At the r²SCAN ΔSCF on r²SCAN+rVV10 geometries level, an O atom (in C5H2F6O2; bonded to C, and to Si of the surface; accepting an H bond from O) of reacted hexafluoroacetylacetone (enol) (inserted into a surface Si-Si bond) on F-terminated Si(100)-(2×1) (one F per dimer atom) (adsorbed at an areal density of 0.85/nm²) (remark: its lab check passed, but had no case like this; other products may be lower) shows a core-level O 1s binding energy (from the vacuum level of the adsorbate-free surface, calibrated to one measured line) of 538.48 eV.
At the r²SCAN ΔSCF level, a pair made of O at an interstitial site and Si-site Ga in zincblende Si0.5Ge0.5 (an ordered alloy, charge -1, atom: Ga with 4 Ge at 2.39 to 2.42 Å, part of the defect) (remark: such values missed their lab check, which had only other elements; one k-point can split like atoms by about 0.3 eV) shows a core-level Ga 2p binding-energy shift (relative to Ga on Si's site at charge -1) of 0.03 eV, an initial-state part of the Ga 2p shift (relative to Ga on Si's site at charge -1) of 0.05 eV and a final-state (screening) part of the Ga 2p shift (relative to Ga on Si's site at charge -1) of -0.02 eV.
According to DD-PBE0 on HSE06 geometries, B on N's site next to Be on B's site in h-BN (space group P63/mmc) (at the measured lattice, charge 0, spin 1/2, about Cs symmetry, nucleus: N with 3 B at 1.41 to 1.46 Å, 2.66 Å from the atom with the most spin, mean of 2 alike) (remark: the sign means little, as η is near 1) has a quadrupole coupling eQVzz/h of ¹⁴N of -0.52 MHz.
According to r²SCAN, a pair made of O on a lattice site and Al on a lattice site in C (carbon) (space group Fd-3m, No. 227) (charge -1, Cs symmetry, atom: the defect's O, with 2 C and 1 Al as neighbours) has an on-site force constant (stiffest axis, with all other atoms held) of 55.2 eV/Å², an on-site force constant (middle axis, with all other atoms held) of 46.7 eV/Å² and an on-site force constant (softest axis, with all other atoms held) of 14.5 eV/Å².
According to r²SCAN+rVV10, a free-standing (-111) slab of monoclinic (P21/c) Hf0.5Zr0.5O2 with 6 cation layers (Hf and Zr in alternate planes, with 2 H2O taken up on each face, doped with 2 Y for Hf and 1 O vacancy per 44 Å² cell, dopants in the outermost cation layer at the face with the higher vacuum level before doping) (remark: this method missed its lab check) has a segregation energy from the film's middle (negative if favorable) of -0.928 eV per Y.
At the HSE06 level, VP2 (space group C2/m) (r2SCAN structure, axes b < c < a) (remark: its Fermi surface is small, so slight doping could change this greatly) shows a product ρλ of resistivity and mean free path (constant mean free path, from the conductivity's mean over directions) of 153 ×10⁻¹⁶ Ω m².
According to r²SCAN, Ag3Sn (space group Pmmn, No. 59) (D0a, b < c < a, (001)[010] shear, other stress components relaxed) (remark: not checked against measurements) has an engineering shear strain at the peak stress of 12.2 %.
According to LAK on r²SCAN geometries, an In atom (bonded to 5 O; 3.22 Å from the defect) at interstitial H (charge +1; as a hydroxyl; nearest metals Ga at 2.3 Å, Ga at 2.6 Å, In at 2.6 Å, In at 3.0 Å and Ga at 3.0 Å) in amorphous In-Ga-Zn-O (In:Ga:Zn = 2:3:1) (remark: such values missed their lab check, which had only other elements; a learned potential made the glass) has a quadrupole coupling C_Q of ¹¹⁵In of 165 MHz.
At the PBEsol on r²SCAN geometries level, the recoil ejection of N from the surface of AlN(10-10), with one F on each top Al and one H on each top N (kick along the outward normal to the N atom, which has 4 N-Al bonds to the surface and lies 2.47 Å below the highest atom, 0.93 nm² cell at 0 K) (remark: not checked against measurements) shows a frozen-atom removal energy (to take neutral N far away with every atom frozen) of 11.81 eV.
At the HSE06 ΔSCF on r²SCAN+rVV10 geometries level, an O atom (bonded to C and Si, and to Zr of the surface; one of 3 alike) of intact adsorbed Si(OEt)4 on pristine monoclinic ZrO2(-111) (adsorbed at an areal density of 0.75/nm²) (remark: its lab check passed, but had no case like this) shows a core-level O 1s binding energy (from the vacuum level of the adsorbate-free surface, calibrated to one measured line) of 537.58 eV and a core-level O 1s binding-energy shift (relative to the substrate's own line) of 2.40 eV.
At the rev-vdW-DF2 level, the band of the twist of CH2 bonded to two C (mixed with the rock of CH3 bonded to C; bend of CH bonded to two C and Ru; one mode per cell) at the reacting site after the step N-H* + Ru(EtCp)(dmpd) → N-Ru(EtCp)* + Hdmpd (dmpd = 2,4-dimethylpentadienyl) on (0001) face of beta-Si3N4 carrying 6.0 NH2 sites and 6.0 NH sites per nm² (A_cell = 1.5 nm²) (remark: not checked against measurements; the product may have lower forms) shows an infrared intensity (per cell, field normal to the surface) of 0.9 km/mol.
At the PBEsol on HSE06 geometries level, a pair made of Si-site P and O-site N in HfSiO4 (hafnium silicate) (space group I41/amd, No. 141) (charge -1, spin 1/2, about C1 symmetry, nucleus: Hf with 8 O at 2.17 to 2.30 Å, with the most spin) (remark: this charge is never the stable one; not a gapped ground state in this method) shows a net spin on the atom (in its Voronoi cell) of 0.409 electrons.
According to r²SCAN + one-dimensional multiphonon theory with HSE06 coupling, Ti-site Hg in rutile (titanium dioxide) (spin state with total moment 1 μB for defect charge +1 and 0 μB for defect charge 0) (remark: one charge is never the lowest (negative U); depends on the cell's size; other routes probably dominate; such values missed their lab check badly, and real capture can be far faster) has a direct multiphonon capture cross-section at 300 K (electron capture at charge +1) of 3.4e-18 cm².
At the r²SCAN with HSE06 band edges level, Y-site Pd in YAl3N4 (space group Cm, No. 8) (ordered compound, μi set to the pure elements) (remark: not checked against measurements) shows a formation energy with Fermi level in mid gap of 5.50 eV and a most stable charge with Fermi level in mid gap of 0.00 e.
According to r²SCAN on r²SCAN+rVV10 geometries, a C atom (in CO; bonded to O, and to 4 W of the surface) of the adsorbed product of the step Co(C5H5)(CO)* → Co(C5H5)* + CO* (earlier: CoCp(CO)2 dissociates at its bond to CO) on clean (110) surface of tungsten (adsorbed at an areal density of 0.88/nm²) (remark: the product may have lower forms) has a Bader charge of C (ground state) of 0.05 e, a Bader charge of C (with the core hole, counting its charge) of -0.55 e and an adsorbate's gain of Bader electrons with the core hole (which overstates the charge transfer) of 1.09.
At the rev-vdW-DF2 level, the reaction Ti(N(CH3)2)2Cl2* → Ti(N(CH3)2)Cl2* + N(CH3)2* on Si-terminated C54-TiSi2(111) precovered with 3.7 N(CH3)2 per nm² (lateral cell area: 1.36 nm²) (remark: the barrier may be too high, as the path starts above the reactants' lowest state; the layer rearranges into a higher form than its reference, and a lower one may exist) shows a Ti-N distance in the transition state (breaking bond) of 3.02 Å, a magnitude of the transition state's imaginary frequency (rigid slab) of 136 cm-1, a net Bader charge on the adsorbate in the transition state of -0.69 e and a zero-point correction to the forward barrier of 0.09 eV.